Within PBEsol+U+SOC, tetragonal EuFe2P2(101) surface (I4/mmm) (film 3.5 angstroms in thickness) is found to have a N(E) within ~0.2 eV of E_F of 0.952 states/eV per atom, a maximum spin magnetic moment on a single atom of 6.671 μB and a maximum absolute m_orb over all atomic sites of 0.087 μB.